DFT results

BaPtIrGa2 (I-4m2) by MACE-MPA-0 (machine-learned potential) → elastic modulus C44 40.85 GPa, νH 0.323, aggregate compressional wave velocity VP 3.193 km s⁻¹, transverse wave speed cT in a polycrystalline solid 1.634 km s⁻¹, ΘD (elastic) 196.2 K
Sn3Br2I4 (P-3m1) by SOGGA (remark: doubtful: it includes the strain energy of another functional's geometry) → heat of formation -0.76 eV/atom
Ir3Pt2Al5 (P4/mmm) by LDA → electronic density of states near the Fermi level (within about 0.2 eV) 0.242 states/eV per atom
BaCdMnO4 (Fmm2) by PBEsol (remark: doubtful: it relaxed to a cell whose proportions differ from the given one's by over 8%) → average volume per atom 12.7 Å3/atom
MgCdPt4Ga2 (Cmmm) by r2SCAN → theoretical bandgap energy 0.00 eV
NbMoS2Se2 (R3m) by SG4 → electronic density of states near the Fermi level (within about 0.2 eV) 0.469 states/eV per atom
SnZn3Se3Te (R3m) by MACE-MPA-0 (machine-learned potential) → heat of formation -0.53 eV/atom
HfSi5N8 (F-43m) by LDA (VWN) → orientationally averaged effective hole mass (harmonic average) 1.391 m_0
TiMo (C2/m) by PBEsol → ΘD (elastic) 327.9 K
rhombohedral Lu6MoO12 (R-3), -2% uniaxial strain along [0001] by PBEsol → average volume per atom 12.5 Å3/atom
TaNi (Pm-3m), on the lattice of TaCu by HISS → electronic density of states near the Fermi level (within about 0.2 eV) 0.476 states/eV per atom, near-EF spin polarization -47.92 %, maximum spin magnetic moment on a single atom 0.460 Bohr magnetons
VNb9 (P4/mmm) by PBEsol → average volume per atom 17.0 Å3/atom